Simulation summary

Calculations on trigonal ordered Mg₀.₂₅Cd₀.₅Zn₀.₂₅S (space group P3m1, trigonal) with GGA-PBEsol yield a static relative permittivity of 8.8.